Simulation summary

Task: estimate the transition-state theory on rev-vdW-DF2//r2SCAN+rVV10 (no better than guessing on published processes) result for the initial uptake of tetrakis(dimethylamido)hafnium after the inhibitor thiophene (100 Pa; a layer with a one-molecule gap in each cell wherever it stays) on bare W(110) vs. a-HfO2 (6.7 OH/nm²) (precursor pressure of 10 Pa) (remark: this method missed its lab check on sticking probabilities; first steps on ideal surfaces, not a film's selectivity; one patch of a glass that a learned potential made; this approach missed its lab check on selectivity; uptake on W(110) is rough).
Answer: log10 of the ratio of the uptake rate on W(110) to that on HfO2 at 150 °C -6.1, log10 of the ratio of the uptake rate on W(110) to that on HfO2 at 250 °C -7.0 and log10 of the ratio of the uptake rate on W(110) to that on HfO2 at 350 °C -7.4

Task: estimate the PBE0-D3(BJ) result for the gas-phase reaction VO(OMe)3 → VO(OMe)2 + OMe (remark: not checked against measurements).
Answer: BDE at 298 K 334.7 kJ/mol and ΔS(298 K, 1 bar) for the reaction 183 J/(mol K)

Task: estimate the binary-encounter-Bethe (BEB) theory on Hartree-Fock orbitals with an ωB97M-V threshold result for gaseous HNEtMe (name: ethylmethylamine) (remark: not checked against measurements).
Answer: total cross section for ionization by electron impact at 10 eV 0.180 Å², total cross section for ionization by electron impact at 12 eV 0.483 Å², total cross section for ionization by electron impact at 15 eV 1.22 Å², total cross section for ionization by electron impact at 20 eV 3.46 Å², total cross section for ionization by electron impact at 30 eV 6.99 Å² and total cross section for ionization by electron impact at 50 eV 10.1 Å²

Task: estimate the r2SCAN result for B at the Cu(111)/β-Si3N4(0001) coincidence interface (preferred interstitial site, one solute in every 0.50 nm², 9:1 surface cells coincident, 0° twist, Si3N4 lattice strained by -0.3% and -0.3%) (remark: not checked against measurements; an idealized interface, with no sites tried inside the Si3N4).
Answer: solute binding energy relative to an interstitial site in bulk Cu, negative if bound -1.01 eV

Q: What does PBEsol on HSE06 geometries give for Ti on Si's site in diamond cubic Si in Fd-3m (charge -1, spin 1/2, about D2d symmetry, nucleus: Si with 4 Si at 2.36 Å, 6.66 Å from the atom with the most spin, mean of 8 alike) (remark: sensitive to the k-mesh)?
A: The spin-up minus spin-down electron count in the atom's Voronoi cell is 0.002 electrons.

Task: estimate the r2SCAN result for the Σ43 (335)[1-10] symmetric tilt grain boundary in fcc Cu (remark: may depend on the cell's size).
Answer: r_void,max (void center to nearest nucleus) 1.93 Å

Task: estimate the PBEsol on HSE06 geometries result for a substitutional Fe impurity at the Si site (FeSi) in 4H-SiC (4H polytype, charge +2, spin 1, on the hexagonal site of Si, about C3v symmetry, nucleus: Si with 4 C at 1.88 to 1.89 Å, 5.33 Å from the atom with the most spin, mean of 9 alike) (remark: may be spin-contaminated; the isotropic part lacks core polarization).
Answer: Si-29 contact hyperfine constant -0.70 MHz and silicon-29 dipolar hyperfine coupling constant (A∥ − A_iso)/2 -0.12 MHz

Q: What does r2SCAN with HSE06 band edges give for a substitutional Al impurity at the Y site (AlY) in bixbyite Y2O3 (Wyckoff 8a site with 6 O neighbours, mean distance 2.28 Å, chemical potentials set to the elemental phases) (remark: not checked against measurements)?
A: The formation energy (EF = Eg/2) is 3.17 eV and the ground-state defect charge for EF − EV = Eg/2 is 0.00 e.

Task: estimate the ωB97M-V//r2SCAN+rVV10 result for ClF3 adsorbed on the hydroxylated anatase TiO2 (001) surface (4.7 terminal OH nm⁻²) (molecular adsorbate, areal density 0.78 nm⁻²) (remark: not checked against measurements; partly dissociated, with a bond stretched by over 18%; the real surface's reconstruction is left out).
Answer: adsorption energy, defined as E(adsorbate/surface) − E(surface) − E(free adsorbate) -0.81 eV

Q: What does ωB97M-V//ωB97X-D3(BJ) give for HOCHCH2OH⁺ formation from gaseous HOCH2CH2OH⁺ by neutral loss of H (parent molecule: ethylene glycol) (remark: not checked against measurements)?
A: The reaction energy for dissociation at 0 K is 1.02 eV.

Q: What does PBE0-D3(BJ) give for the gas-phase reaction AlEt3(PMe3) → AlEt3 + PMe3?
A: The Al-L bond length in the reactant (L = leaving ligand, bound through P) is 2.495 Å, the total Wiberg-Mayer bond order to the dissociating ligand is 0.57, the compliance-based force constant of the bond that breaks is 74 N/m, the net charge on the dissociating ligand in the undissociated reactant from Bader analysis is 0.05 e and the electronic bond dissociation energy without fragment relaxation is 140 kJ/mol.

Q: What does B2GP-PLYP-D3(BJ)//ωB97X-D3(BJ) give for the ionizing electron–Ta(SH)3 collision producing Ta(SH)2 + SH⁺ + 2e in the gas phase (remark: not checked against measurements; a ground state's spin is unsure; spin-contaminated; the neutral has a lower form)?
A: The thermodynamic threshold energy at 0 K is 14.30 eV.